Simulation summary

r²SCAN gives LaCu13 (space group Fm-3c) a La-site V_zz of 0.00 ×10²¹ V/m².
r²SCAN predicts that TlCuSn2S4 (space group Cmcm, No. 63) has a mean atoms-in-molecules (AIM) basin volume for Tl of 29.5 Å^3, a mean atoms-in-molecules (AIM) basin volume for Cu of 12.7 Å^3, a mean atoms-in-molecules (AIM) basin volume for Sn of 18.6 Å^3 and a mean atoms-in-molecules (AIM) basin volume for S of 25.8 Å^3.
r²SCAN predicts that cubic Laves phase EuPt2 has an orbital-resolved DOS at E_F for Eu 5d (eV⁻¹ per Eu atom) of 0.36, an orbital-resolved DOS at E_F for Eu 4f (eV⁻¹ per Eu atom) of 0.97 and an orbital-resolved DOS at E_F for Pt 5d (eV⁻¹ per Pt atom) of 0.60.
r²SCAN gives V2MoFe (space group P4/mmm, No. 123) a mean Bader effective charge Q_B of V of 0.72 e, a mean Bader effective charge Q_B of Mo of -0.71 e and a mean Bader effective charge Q_B of Fe of -0.73 e.
r²SCAN gives the 119Sn Mössbauer effect in BaSn(IO3)6 (space group R3, No. 146) a tin isomer shift referenced to SnO2 or CaSnO3 of 0.00 mm/s, a quadrupole splitting (QS) at the Sn site of 0.02 mm/s, a Sn-site V_zz of -0.25 ×10²¹ V/m² and a quadrupole asymmetry parameter for tin of 0.00.
r2SCAN+rVV10 gives K2GdP2S7 (space group C2, No. 5) a mean atomic volume of 25.9 Å³ per atom.
HSE06 gives Rb3SBr (space group Pnma, No. 62) a calculated E_g of 2.69 eV.
r²SCAN predicts that MnAu4 (space group Immm, No. 71) has an imaginary dielectric function ε_2 (interband only) at 0.5 eV of 47, an imaginary dielectric function ε_2 (interband only) at 0.75 eV of 21, an imaginary dielectric function ε_2 (interband only) at 1 eV of 18, an imaginary dielectric function ε_2 (interband only) at 1.25 eV of 15, an imaginary dielectric function ε_2 (interband only) at 1.5 eV of 11 and an imaginary dielectric function ε_2 (interband only) at 2 eV of 14.
r2SCAN+rVV10 shifted to the HSE06 gap gives C15H26O3S (space group P1) a long-wavelength limit of the optical refractive index n_∞ of 1.63, an ε_∞ of 2.67, a refractive index at 589 nm of 1.65, a long-wavelength refractive-index anisotropy of 0.041, a double refraction for 589 nm light of 0.045 and an Abbe number (ν_d) of 60.
r2SCAN+U gives Mn3Ti3Te2O16 (space group Cm, No. 8) a total spin moment (SOC included) of 5.00 μB per formula unit.
r²SCAN gives Mg3In4Sn (space group C2/m) (remark: metallic, and in good metals electrons carry most of the heat) a K/G of 4.44, a longitudinal sound velocity v_L of 3.28 km/s, a shear sound velocity of 1.36 km/s, an average speed of sound of 1.54 km/s, a Debye temperature (Θ_D) of 160 K and a minimum lattice thermal conductivity κ_min of 0.40 W/(m·K).
r²SCAN predicts that CoNi5 (space group P4/mmm, No. 123) has an E_form of 0.00 eV/atom.
HSE06 gives SrGeV2O8 (space group C2/c, No. 15) a calculated E_g of 4.73 eV.
r²SCAN predicts that Rb4CuZn3F12 (space group I4/mmm) has a magnetic moment per atom of 0.00 Bohr magnetons per atom.
r²SCAN predicts that Ce2PtP2O (space group C2/m, No. 12) has a cerium 5d occupation number per atom of 1.8, a mean energy of the filled cerium 5d states measured from the Fermi level of -3.57 eV, a cerium 4f occupation number per atom of 1.1, a mean energy of the filled cerium 4f states measured from the Fermi level of -0.62 eV, a platinum 5d occupation number per atom of 8.9 and a mean energy of the filled platinum 5d states measured from the Fermi level of -3.82 eV.
r2SCAN+rVV10 gives Ba5YSe6 (space group C2/m) an orbital-resolved DOS at E_F for Ba 5d (eV⁻¹ per Ba atom) of 0.40, an orbital-resolved DOS at E_F for Y 4d (eV⁻¹ per Y atom) of 0.49 and an orbital-resolved DOS at E_F for Se 4p (eV⁻¹ per Se atom) of 0.025.